DFT results

| crystal | system | functional | remark | d_min(In–O) [Å] | distance from In to its farthest bonded O neighbor [Å] | smallest r(In–F) to the adsorbed species [Å] | length of the longest indium–fluorine bond to the adsorbed species [Å] |
|---|---|---|---|---|---|---|---|
| fluorinated bixbyite In₂O₃(111) surface (3.4 bridging F/nm²) | surface In atom (bonded to 4 O, and to 2 F of the adsorbate; 1.1 Å below the adsorbate-free surface's top heavy atom; one of 2 alike) beside reacted MoF6 (split into F5MoO (with O from the slab, on In) and F (on In)), areal coverage of 0.56 per square nanometer | r2SCAN+rVV10 | other products may be lower | 2.11 | 2.33 | 2.12 | 2.30 |